DFT-HSE06 run on cubic Zn4Te3Se(100) surface (No. 215), outermost layer a half layer of Zn, subsurface TeSe, from the bulk band edges finished: electron affinity χ = 3.43 eV
DFT-r2SCAN run on trigonal BiB2O4F(2-1-11) surface (No. 145), outermost layer O, subsurface BO, from the bulk band edges finished: electron affinity χ = 2.23 eV
DFT-HSE06 run on tetragonal ZnGdAsO(102) surface (No. 129), outermost layer ZnO, subsurface As, from the bulk band edges finished: electron affinity χ = 2.54 eV
DFT-HSE06 run on monoclinic NiAg2SrF6(001) surface (No. 14), outermost layer F, subsurface 2 Ag, from the bulk band edges finished: electron affinity χ = 3.47 eV
DFT-r2SCAN run on RbH2I3O9 (P1), (001) surface, ending in HO (out of HO2) over O, from the bulk band edges finished: electron affinity χ = 3.47 eV
r2SCAN+U run on Ba4Mn3O10 (Cmce), (001) surface, ending in half a plane of O over BaMnO2, Ba, 2 O, Mn, 2 O, Ba, BaMnO2, 2 O and Mn, from the bulk band edges finished: electron affinity χ = 3.31 eV
r2SCAN+rVV10 run on orthorhombic Ca2SbF(110) surface (No. 64), outermost layer F, subsurface Ca, from the bulk band edges finished: electron affinity χ = 1.99 eV
DFT-HSE06 run on Ge(TeO3)2 (P21/c), (011) surface, ending in O over Te and O, from the bulk band edges finished: electron affinity χ = 2.23 eV